transition-state theory on r2SCAN+rVV10 (no better than guessing on published processes) gives the initial uptake of MoCl5 after the inhibitor 3-hexyne (100 Pa; a full layer wherever it stays) on clean platinum (111) versus OH-terminated amorphous SiO2 (4.1 OH/nm²) (precursor supplied at 10 Pa) (remark: this method missed its lab check on sticking probabilities; first steps on ideal surfaces, not a film's selectivity; one patch of a glass that a learned potential made; the limits are for a further step that takes 1 s or no time; the slab has a lower form; this approach missed its lab check on selectivity; uptake on Pt(111) is rough; uptake on SiO2 may be too low) a lower limit of log10 of the uptake-rate ratio Pt(111)/SiO2 at 250 °C of -21.5, a lower limit of log10 of the uptake-rate ratio Pt(111)/SiO2 at 400 °C of -19.7, a lower limit of log10 of the uptake-rate ratio Pt(111)/SiO2 at 550 °C of -18.5, an upper bound of log_10(r_Pt(111)/r_SiO2), r = uptake rate, at 250 °C of 1.0, an upper bound of log_10(r_Pt(111)/r_SiO2), r = uptake rate, at 400 °C of -9.7 and an upper bound of log_10(r_Pt(111)/r_SiO2), r = uptake rate, at 550 °C of -8.1.